DFT results

Q: What does HSE06 give for Sc4PAsBi2 in P2/m?
A: The transverse elastic wave velocity in the polycrystal is 2.716 km s⁻¹ and the elastic Debye temperature θD is 316.1 K.